First-principles data

[DFT-HSE06] TaTiSe (P4/nmm, No. 129): calculated band gap E_g = 0.0 eV
[DFT-r2SCAN] Au₄Cu₂Ca (I4/mmm, No. 139): worst-axis resistivity scaling figure of merit ρ_0 × λ = 13.9 ×10⁻¹⁶ Ω m²
[DFT-r2SCAN] In₂Pd₈As (Immm, No. 71): As quadrupolar coupling constant C_Q (absolute value) = 87.6 MHz, highest-frequency As NQR line = 45.7 MHz
[DFT-r2SCAN] Nb₂TaGe₆ (C222, No. 21): elastic constant C44 = 112 GPa, elastic constant C55 = 113 GPa, elastic constant C66 = 111 GPa